Simulation summary

1. hydrogen interstitial close to the amorphous Al2O3/amorphous Si3N4 interface, within amorphous Al2O3, 4.6 Å off interface 1, attached to 1 O in charge state q = +1, to 1 Al in charge state q = -1: r²SCAN (remark: one site in one model; one charge is only metastable; the H stays a proton, with its electrons on the stack's own atoms; the same calculation in HSE06 missed its lab check) (0/-1) charge transition level above the VBM of amorphous Si3N4 -0.91 eV
2. near-interfacial O_i defect in a SiO2/Si3N4 stack, 1.4 Å from interface 2 in a-Si3N4, bonded to 2 Si for q = +2 and to 2 Si for q = -2: r²SCAN (remark: one site in one model; the glass itself may hold the carrier; includes a wider rearrangement of the stack; its depth differs with its charge; the same calculation in HSE06 missed its lab check) (+1/0) charge transition level above the VBM of amorphous Si3N4 0.25 eV